First-principles data

compound; case; theory; remark; final-state contribution to the O 1s core-level shift relative to the substrate peak [eV]
hydroxylated wurtzite ZnO(0001) (5.6 bridging OH/nm²); "O atom (bonded to H and O, and to Zn of the surface; donating an H bond to O; one of 2 alike) of intact adsorbed H2O2, coverage 0.92 per nm²"; r2SCAN ΔSCF on r2SCAN+rVV10 geometries; "the slab has an unscreened polarization field; at best metastable, as a reacted form is lower; a bond of the surface opens; less sure, as electrons probably drifted into a level that the hole pulls down"; 0.93